Simulation summary

r²SCAN predicts that Ag7Ga2 (P-31m) has a heat of formation of 0.02 eV/atom. r²SCAN gives Zn6NbTi5 (Immm) a heat of formation of -0.24 eV/atom. r²SCAN gives Ta2Ru2SbAs (Pm) a heat of formation of -0.47 eV/atom. r²SCAN predicts that Rh5Mg2Ge (Pbam) has a heat of formation of -0.42 eV/atom. r²SCAN gives Os4Y3Ge13 (Pm-3n) a heat of formation of -0.33 eV/atom. r²SCAN gives CsAtO3 (R3m) a heat of formation of -0.97 eV/atom. r²SCAN predicts that SnAgY3Se7 (P6_3) has a heat of formation of -1.45 eV/atom. r²SCAN predicts that Cu3PdY2 (Fmmm) has a heat of formation of -0.41 eV/atom. r2SCAN+rVV10 predicts that Np2AcTl3Te6 (C2/m) has a heat of formation of -1.12 eV/atom. r²SCAN predicts that Sr2Zn(SeO3)3 (P-1) has a heat of formation of -1.77 eV/atom. r²SCAN predicts that Rh5MnMg6 (Cmmm) has a heat of formation of -0.44 eV/atom. r2SCAN+U+rVV10 predicts that MoAg2TlBr8 (P-1) has a heat of formation of -0.63 eV/atom. r²SCAN predicts that MgY3N (Pm-3m) has a heat of formation of -0.83 eV/atom. r²SCAN gives MgSc3N (P2/m) a heat of formation of -0.84 eV/atom. r2SCAN+rVV10 gives PtBaAs (I4_1md) a heat of formation of -1.11 eV/atom. r²SCAN predicts that Pt2MgP (Pnma) has a heat of formation of -0.71 eV/atom.